r2SCAN+rVV10 run on Si(100)-(2×1), with one H on each dimer atom, etch step H2O2(g) → H2O (near the surface, with no covalent bond to it) + O (on the site's neighbour Si and a further Si), with the surface's Si-Si parted (the first reaction of H2O2 near the Si-Si back bond of (*Si)2(*SiH)SiH; biaxially strained by +2%), 1.23 nm² cell finished: change in outward dipole moment per cell from the initial surface to the transition state = 0.05 e Å, net charge on the reacting Si atom at the transition state from Hirshfeld population analysis = 0.05 e, change in the slab's outward dipole per simulation cell from the unreacted surface to the products before desorption = 0.03 e Å